Compound & Case & Theory & Remark & Result \\
\hline
HfCl$_{4}$ on non-crystalline SiO$_{2}$ with 2.1 O–SiMe3 and 2.1 OH per nm² & molecular adsorption, coverage 0.69 nm⁻² & r2SCAN+rVV10 & not checked against measurements; distant slab atoms move, so it may depend on the cell's size; one small patch, and a learned potential made the glass; the surface is metastable, as it has a lower form & adsorption energy (negative if bound) -1.42 eV \\
isolated system of one neutral nitrogen atom and one neutral tantalum atom & most stable electronic state found, E = 0 for the dissociated atoms & scalar-relativistic MP2 & not checked against measurements; lacks spin-orbit coupling, which matters here & two-body interaction energy at 1.4 Å separation -3.895 eV; two-body interaction energy at 1.5 Å separation -6.325 eV \\
the reaction Ta(CH2)(CH3)2Cl2* → Ta(CH3)2Cl2* + CH2* on Al-terminated Al3Ta(110) & - & rev-vdW-DF2 & this method missed its lab check & barrier height from the adsorbed reactant to the transition state 0.40 eV \\
m-HfO$_{2}$ & interstitial copper atom ($\mathrm{Cu_{i}}$), M$_{tot}$ = 1 μ_B at q = 0, M$_{tot}$ = 0 μ_B at q = -1 & DFT-r2SCAN & one charge is never the lowest (negative U); the host also self-traps holes; such barriers missed their lab check, and real ones can be far lower & hole capture barrier from Marcus theory (initial charge state -1) 2.46 eV \\